Calculated properties

crystal; space group; case; functional; remark; enthalpy of formation [eV atom⁻¹]
rhombohedral NbWB4; R3m; 1 + 1 superlattice; RPA@r2SCAN; -; -0.51
NbCu2Al; P4/mmm; -; DFT (r2SCAN); -; -0.14
trigonal Zr6SnPb; P-3m1; 2 + 2 superlattice; r2SCAN-L; doubtful: it includes the strain energy of another functional's geometry; -0.25
tetragonal TiW2Mn; P4/nmm; -; DFT (LDA); doubtful: it includes the strain energy of another functional's geometry; -0.12
tetragonal LiLa2AuO2S2; P-4m2; -; vdW-DF2; -; -2.47
hexagonal CaFe2Ni3; P6/mmm; -; DFT (r2SCAN); -; -0.07
monoclinic YScTa2Ir4Sb4; P2_1; 2 + 2 superlattice; vdW-DF-C09; doubtful: it includes the strain energy of another functional's geometry; -0.65
tetragonal Gd2BiO2; I4/mmm; -; DFT-PBEsol; -; -2.73